| formula | space group | system | experiment | method | remark | result |
|---|---|---|---|---|---|---|
| stannic oxide | P3_221 | - | SnO2 (P42/mnm): band gap 3.6 eV (bulk) | HSE | - | calculated band gap 3.33 eV |
| AlBi3S6 | R3m | - | - | rVV10 | - | lowest optical phonon at the zone centre (negative if imaginary) 18.64 cm⁻¹ |
| GeSe2 | P-3m1 | - | - | MACE-MPA-0 (machine-learned potential) | - | highest zone-centre vibration of the computed cell 219.4 cm⁻¹ |
| Li5HF4 | R-3m | +2% biaxial strain in the (0001) plane | - | r²SCAN+rVV10 | - | energy relative to the unstrained cell 3.262 meV/atom; mean in-plane stress, positive in tension 3.187 GPa |
| GaZnHfMg | Pmmm | ε_biax = +1.5% in the (010) plane | - | DFT-LDA | - | calculated band gap 0.00 eV |
| Tl2HSBr | P4mm | - | - | HSE | without LO-TO splitting | highest zone-center phonon frequency 2686 cm⁻¹ |
| GaSc2Y3N6 | C2/m | cell parameters taken from Y3Sc2InN6 | - | DD-PBE0 | - | calculated band gap 1.26 eV |
| SnMnNa2STe3 | Cm | - | - | vdW-DF | - | net magnetic moment 0.53 μB per atom |
| CoNi2In3 | P4/mmm | - | - | PET-OMat-S (machine-learned potential) | - | volume 15.5 Å³ per atom |
| Pd3Sc2Mg | P4/mmm | external pressure of 2.5 GPa | - | GGA-PBEsol | doubtful | density of states within about 0.2 eV of the Fermi level 0.483 states/eV per atom |
| Rb2Li2Cd2Se3S | C2 | - | - | GGA-PBEsol | - | static dielectric constant 11.3 |
| Sc2GeSb2Te7 | P-3m1 | ε_biax = -1% in the (0001) plane | - | DFT-LDA | - | volume 28.2 Å³ per atom |